{"formula": "diamond cubic Si", "sg": "Fd-3m", "case": "Te on Si's site next to interstitial O, charge +1, spin 1/2, about Cs symmetry, nucleus: Te with 4 Si at 2.58 to 2.68 Å, part of the defect, 2.68 Å from the atom with the most spin", "xc": "PBEsol on HSE06 geometries", "remark": "probably depends on the cell's size; the isotropic part lacks core polarization; in a test radical the isotropic part was over 25% off the all-electron value", "isotropic ¹²⁵Te hyperfine coupling a [MHz]": -2370, "axial ¹²⁵Te hyperfine coupling b (A∥ = a + 2b) [MHz]": 7.57}